When a substrate-free ZrO2 film 2 cation layers thick, cut parallel to the (001) plane of the tetragonal P42/nmc crystal (indexed on a 3.6 × 3.6 × 5.2 Å cell, with 2 H2O taken up on each face per 26 Å² cell) is calculated with r²SCAN+rVV10 (remark: not checked against measurements; it may have no barrier to the lower form; sensitive to the arrangement of H; only metastable), the ⟨M–O⟩ bond length of 4-coordinated O at the higher-vacuum-level termination is 2.22 Å, the mean Bader charge on O atoms coordinated to 4 cations on the higher-vacuum-level face is -1.33 e, the mean bond distance of OH bridging 2 cations on the side with the higher vacuum level is 2.22 Å and the average Bader charge of OH bonded to 2 cations on the surface with the higher vacuum level is -0.69 e.
When an antipolar o-Hf0.5Zr0.5O2 (010) film (Pbca, freestanding, 6 cation layers thick) (indexed on a 10.0 × 5.2 × 5.1 Å cell, Hf and Zr in alternate planes, at +3% biaxial strain, bare) is calculated with r²SCAN+rVV10 (remark: not checked against measurements; it may have no barrier to the lower form; only metastable), the ⟨M–O⟩ bond length of 4-coordinated O at the higher-vacuum-level termination is 2.21 Å and the mean Bader charge on O atoms coordinated to 4 cations on the higher-vacuum-level face is -1.37 e.